DFT results

tin in Cmcm (biaxial ε∥ = +1.5%, (001) plane) was studied in GGA-PBEsol, where its DOS within ~0.4 eV of EF equals 0.115 states/eV per atom, its energy relative to the unstrained structure equals 4.066 meV atom⁻¹ and its mean in-plane stress σ∥ (positive = tensile) equals 1.122 GPa.
germanium in P4₃2₁2 was studied in r²SCAN, where its a-axis lattice constant equals 5.948 angstrom, its lattice parameter c equals 7.101 angstrom, its calculated density equals 5.761 g/cm3 and its average nearest-neighbour interatomic distance equals 2.485 angstrom. When it is measured, a = 5.93, c = 6.98 Å (st12) and the density is 5880 kg/m³ (γ, tP12, metastable, decompressed from high pressure).